We ran r²SCAN+rVV10 on the band of the rock of CH3 bonded to Si (the 2nd highest in wavenumber of 3 such; 2 modes per cell) at the reacting site after the step N-H* + SiMe3(NMe2) → N-SiMe3* + HNMe2 on NH2/H-terminated Si(100)-(2×1) (one of each per dimer, all NH2 on the same side of the dimer row) (computational cell 1.2 nm² in area) (remark: the product may have lower forms) and found that its ω_harm (intensity-weighted mean) is 758 1/cm and its harmonic band position after H → D exchange is 623 1/cm.

We ran r²SCAN+rVV10 on the band of the symmetric C-H stretch of CH3 bonded to O (2 modes per cell) at the reacting site after the step O-H* + Si(nPr)(OMe)3 → O-Si(nPr)(OMe)2* + MeOH on α-cristobalite SiO2(101) slab bearing 4.9 single silanols (≡Si-OH) per square nanometer of surface (computational cell 1.6 nm² in area) (remark: such values missed their lab check in r2SCAN+rVV10; the product may have lower forms) and found that its ω_harm (intensity-weighted mean) is 3010 1/cm, its anharmonic wavenumber estimated from a Morse potential is 2881 1/cm and its harmonic band position after H → D exchange is 2156 1/cm.